Q: What does r²SCAN give for monoclinic Mg4BeSi10O25 (space group P2/c)?
A: The high-frequency dielectric constant is 2.46, the frequency of the lowest Γ-point optical mode is 42 cm⁻¹ and the wavenumber of the highest vibrational mode at the Brillouin zone center with TO–LO splitting is 1280 cm⁻¹.

Task: estimate the r²SCAN result for tetragonal Ba2NbO4 (space group I4/mmm).
Answer: net magnetic moment μ 0.00 μB/atom

Task: estimate the r²SCAN result for monoclinic MgZr4N6 (space group C2/m).
Answer: bulk modulus K 196 GPa

Q: What does HSE06 give for orthorhombic Li2BiSbSe4 (space group Imma)?
A: The calculated minimum direct band gap is 1.92 eV.